Simulation summary

DFT (r2SCAN) gives Sn5SiO12 (space group Cm) (remark: doubtful: the cell and its end members may not have kept one structure) an energy of mixing from SiO2 and SnO2 in the Ibam structure of 55.08 meV/atom.